Calculated properties

Formula & Space group & System & Theory & Remark & ΔE$_{f}$ [eV/atom] \\
\hline
cubic Al$_{13}$Fe$_{4}$Si$_{4}$ & No. 216 & - & DFT (PBE) & - & -0.22 \\
NbSi5C6 & P3m1 & - & PET-OMat-S (machine-learned potential) & - & -0.11 \\
In4PAs2Sb & Cm & - & PET-OMat-S (machine-learned potential) & - & -0.18 \\
hexagonal In$_{3}$Ag$_{3}$Mg$_{2}$ & No. 187 & - & DFT (PBE) & - & -0.08 \\
tetragonal Ga$_{2}$O$_{2}$Se & No. 139 & - & AM05 & - & -0.97 \\
cubic GeAsO$_{3}$ & No. 225 & - & SevenNet-l3i5 (machine-learned potential) & - & -0.65 \\
rhombohedral Fe$_{17}$YSm & No. 160 & - & DFT (PBE) & - & 0.01 \\
monoclinic Pb$_{4}$C$_{3}$Ge & No. 8 & - & r2SCAN meta-GGA & doubtful: it includes the strain energy of another functional's geometry & 0.78 \\
tetragonal Nb$_{2}$ScCsO$_{7}$ & No. 123 & - & SCAN & doubtful: it includes the strain energy of another functional's geometry & -2.90 \\
rhombohedral MgCdTe$_{2}$ & No. 160 & - & RPBE & doubtful: it includes the strain energy of another functional's geometry & -0.69 \\
orthorhombic Zr$_{2}$LaNaO$_{6}$ & No. 51 & Pmma order with 67% unlike pairs & WC & doubtful: it includes the strain energy of another functional's geometry & -3.35 \\
hexagonal CoAuAs & No. 189 & - & DFT (PBEsol) & - & 0.36 \\
monoclinic BiNa$_{2}$SbO$_{4}$ & No. 5 & C2 order with 67% unlike pairs & LAK & doubtful: it includes the strain energy of another functional's geometry & -1.64 \\
hexagonal PbSi & No. 186 & - & PET-OMAD-S (machine-learned potential) & - & 0.46 \\
In3Ga4P2As5 & R3m & - & SCAN & doubtful: it includes the strain energy of another functional's geometry & -0.33 \\
HgGeS2 & P-6m2 & - & PET-OMAD-S (machine-learned potential) & doubtful: it includes the strain energy of another functional's geometry & 0.00 \\